DFT results

half-Heusler PtTiGe (space group F-43m, cubic) by AMSET (on r²SCAN's bands) -> mobility of electrons in the cell 185.4 cm²/(V s), mobility of holes in the cell 65.2 cm²/(V s)
ErGaO3 (space group P63cm) by AMSET (on r²SCAN's bands) -> mobility of electrons in the cell 149.4 cm²/(V s), mobility of holes in the cell 7.0 cm²/(V s)
Au2I3Br (space group P-1, triclinic) by AMSET (on r²SCAN's bands) -> mobility of electrons in the cell 19.2 cm²/(V s), mobility of holes in the cell 7.2 cm²/(V s)
alpha-molybdenum ditelluride by AMSET (on r²SCAN's bands) -> mobility of electrons in the cell 598.6 cm²/(V s), mobility of holes in the cell 138.8 cm²/(V s)
zinc diarsenide (space group P21/c, monoclinic) by AMSET (on r²SCAN's bands) -> mobility of electrons in the cell 1196.9 cm²/(V s), mobility of holes in the cell 343.4 cm²/(V s)
wurtzite CdTe (space group P63mc) by AMSET (on r²SCAN's bands) -> mobility of electrons in the cell 622.6 cm²/(V s), mobility of holes in the cell 34.0 cm²/(V s)
In3YS6 (space group R3, rhombohedral) by AMSET (on r²SCAN's bands) -> mobility of electrons in the cell 157.2 cm²/(V s), mobility of holes in the cell 9.9 cm²/(V s)
perovskite GaHoO3 by AMSET (on r²SCAN's bands) -> mobility of electrons in the cell 96.3 cm²/(V s), mobility of holes in the cell 3.7 cm²/(V s)